[HISS] HfZrO4 (space group Pc), vacancy of O next to a vacancy of Zr, on the O site with 1 Hf + 2 Zr neighbours at a mean 2.11 Å, net spin 0 μB at charge -2 and 1 μB at charge -3 (remark: the host also self-traps holes; such values missed their lab check): vertical emission energy if radiative (hole capture at charge -3) = 4.42 eV
[r2SCAN+rVV10] polar orthorhombic (Pca21) HfO2 with N on 3.12% of the anion sites and compensating vacancies on 1.56% of the O sites, (001) film at 0% biaxial strain, Hf32O61N2 cell, uniform polarization reversal with oxygen crossing the cation planes, through Pbcm (remark: this method missed its lab check; real films switch at far lower fields): intrinsic coercive field from the path's steepest slope (forward) = 19.9 MV/cm, intrinsic coercive field from the path's steepest slope (backward) = 19.0 MV/cm
[PBEsol ΔSCF on r2SCAN+rVV10 geometries] bare Co(0001), N atom (bonded to 2 H and C, and to Co of the surface) of intact adsorbed BuNH2, coverage 1.19 per nm² (remark: its lab check passed, but had no case like this): core-level N 1s binding energy (from the Fermi level, calibrated to one measured line) = 399.67 eV
[PBEsol on rescaled r2SCAN geometries (VASP)] C (space group Fd-3m), O on C's site at the intrinsic stacking fault on (111), charge 0, relative to its site in the bulk (remark: not checked against measurements): site energy (0.3 Å from the fault's middle, in hexagonal stacking) = -0.370 eV, site energy (1.8 Å from the fault's middle, in hexagonal stacking) = -0.112 eV
[HSE06 on r2SCAN geometries] amorphous In-Ga oxide (In:Ga = 3:1), O atom (bonded to 3 In and 1 Ga; 3.18 Å from the defect) at an O vacancy (charge +2; the missing O was bonded to 3 In; nearest metals In at 2.4 Å, In at 2.6 Å, In at 2.8 Å, In at 2.8 Å and Ga at 2.9 Å) (remark: such values missed their lab check; a learned potential made the glass): quadrupole coupling C_Q of ¹⁷O = 4.05 MHz
[HSE06 ΔSCF on r2SCAN+rVV10 geometries] clean amorphous InGaZnO4, C atom (in C5HF6O2; bonded to 3 F and C; one of 2 alike) of reacted hexafluoroacetylacetone (enol) (split into C5HF6O2 (on In and Zn) and H (on O)), coverage 0.86 per nm² (remark: not checked against measurements; one small patch, and a learned potential made the glass; other products may be lower; less sure, as electrons probably drifted into a level that the hole pulls down): core-level C 1s binding-energy shift (relative to C bonded to 3 F and C in gaseous Hhfac, a mean over 2 such atoms) = -0.70 eV
[harmonic transition-state theory on RPBE//rev-vdW-DF2] SiH3N(CH3)2(ads) → N(CH3)2(ads) + SiH3(ads) on NiSi2(111) (Si termination, Cl precoverage 8.7 nm⁻²), 1.15 nm² cell (remark: the surface itself rearranges; may be too fast, as any rise to the separated fragments isn't counted; the reactant is unbound in this method, so this means little): log10 of the forward rate constant in s⁻¹ (200 °C) = -39.6, log10 of the forward rate constant in s⁻¹ (300 °C) = -31.0, log10 of the forward rate constant in s⁻¹ (400 °C) = -25.0
[optB88-vdW//rev-vdW-DF2] SiH2Cl adsorbed on Ru/Si-terminated CsCl-type RuSi(110) precovered with 2.1 tmm per nm², 0.97 nm² cell, tmm: trimethylenemethane (remark: the same calculation in rev-vdW-DF2 missed its lab check on clean surfaces): formation energy (against SiH4(g), HCl(g) and H2(g)) = -2.29 eV, change in adsorption energy from the clean surface (positive if weaker) = -0.15 eV
[r2SCAN+rVV10] cluster of 3 Mg atoms on Ru(0001) precovered with 0.25 ML of O at hcp sites in a (2×2) pattern, lowest form found, unreacted with the surface (remark: this method missed its lab check; rests on an intact structure that is metastable against reacting with the surface; the slab's magnetism may be an artefact): binding energy per atom against isolated adatoms (positive if bound) = -0.01 eV, energy to detach one atom as an isolated adatom = -0.15 eV, energy per atom relative to the bulk metal = -0.69 eV, binding energy per atom against free atoms (positive if bound) = 2.50 eV
[LAK on r2SCAN geometries] amorphous 1:1:2 indium-gallium-zinc oxide, O atom (bonded to 2 In and 1 Zn; to 3 In and 1 Zn without the defect; 3.72 Å from the defect) at an O vacancy holding two H (charge 0; as two H on metals; the missing O was bonded to 2 In and 2 Zn; nearest metals Zn at 1.8 Å, In at 2.2 Å, In at 2.4 Å, Zn at 2.6 Å and Ga at 3.3 Å) (remark: such values missed their lab check; a learned potential made the glass): quadrupole coupling C_Q of ¹⁷O = 3.04 MHz
[r2SCAN+rVV10] initially bare a-Al2O3 with 14.4 HCl adsorbed per nm², 1.11 nm² cell (remark: a rebuilt layer, which a real surface needn't reach; from a provisional projection; one patch of a glass that a learned potential made): mean Cl-Al ICOHP (added Cl bonded to 1 Al) = -6.70 eV, mean Cl-Al bond order ICOBI (added Cl bonded to 1 Al) = 0.78
[transition-state theory with Eckart tunneling on r2SCAN-D4//ωB97X-D3(BJ)] the gas-phase oxidative addition IrH(CO)3 + CH4 → IrH2(CH3)(CO)3 (remark: the same calculation in ωB97M-V missed its lab check on rates; may be far slower at low pressure): log10 of the rate constant in cm³ molecule⁻¹ s⁻¹ (100 °C, high-pressure limit) = -25.4, log10 of the rate constant in cm³ molecule⁻¹ s⁻¹ (200 °C, high-pressure limit) = -22.7, log10 of the rate constant in cm³ molecule⁻¹ s⁻¹ (300 °C, high-pressure limit) = -21.0, log10 of the rate constant in cm³ molecule⁻¹ s⁻¹ (400 °C, high-pressure limit) = -19.7